Computed values

rhombohedral ordered Mg₀.₄Cd₀.₆Se₀.₆Te₀.₄ (R3m), (112̄0) surface plane, d_slab = 4.4 Å; r2SCAN; electron affinity (EA): 3.3 eV
tetragonal CaZrV₂O₈ (I4̄m2), (100) surface plane, d_slab = 3.5 Å; LDA+U; electron affinity (EA): 4.2 eV
ScAlO₃, film, in (010) orientation,, slab thickness of about 8 Å, indexed in the ordered cell, Sc atoms nearest the surface replaced with In; PBEsol; electron affinity (EA): 4.1 eV
monoclinic Cs₂Tl₃Cl₅ (C2/m), (010) surface plane, d_slab = 4.6 Å; r2SCAN; electron affinity (EA): 0.9 eV
monoclinic Mg₃Hf₂TiN₆ (C2/m), (100) surface plane, d_slab = 13.2 Å; PBEsol; electron affinity (EA): 3.1 eV
rhombohedral ordered GaSe₀.₅S₀.₅ (R3m), ultrathin sheet, 2 layers thick; LDA (remark: doubtful); electron affinity (EA): 3.9 eV
monoclinic Sc₂S₃ (C2/c), (010) surface plane, d_slab = 10.8 Å; PBEsol; electron affinity (EA): 4.3 eV
tetragonal Pb₄GeSe₅ (I4), (100) surface plane, d_slab = 9.5 Å; HSEsol; electron affinity (EA): 3.4 eV
orthorhombic ordered CdS₀.₇₅Se₀.₂₅ (Pmn2₁), (110) surface plane, d_slab = 10.9 Å; vdW-DF2; electron affinity (EA): 4.9 eV
trigonal ordered Cd₀.₅Hg₀.₅Te (P3m1), (112̄0) surface plane, d_slab = 9.2 Å; HSE06; electron affinity (EA): 3.8 eV
MnBiSe2Br (Pnma), (010) surface, 8.0 Å film; HSE06 (remark: not the ground state); electron affinity (EA): 3.7 eV
Sr3Bi2 (R-3c), (10-11) surface, 10.4 Å film; SCAN+rVV10; electron affinity (EA): 2.8 eV